crystal & symmetry & theory & V/N [Å³ per atom] \\
\hline
MgPt4Ni2Pd2 & Imm2 & HSE06 hybrid DFT & 14.6 \\